Computed values

Si on Ga's site with added H near the interface of Si3N4 on the polar faces of Al0.25Ga0.75N, 3.2 Å from interface 1 on the Al₀.₂₅Ga₀.₇₅N side, metal-face Al₀.₂₅Ga₀.₇₅N(0001) in contact with Si₃N₄
functional: r2SCAN
remark: one site in one model; the passivant doesn't stay bonded at the defect; not checked against measurements
H binding energy, EF at the valence band top of Al₀.₂₅Ga₀.₇₅N, reference interstitial H 5.8 Å into Al₀.₂₅Ga₀.₇₅N, positive when bound: -0.54 eV
Eb (positive = bound) vs. H_i at 5.8 Å depth in Al₀.₂₅Ga₀.₇₅N, EF = (EV + EC)/2 of Al₀.₂₅Ga₀.₇₅N: -0.54 eV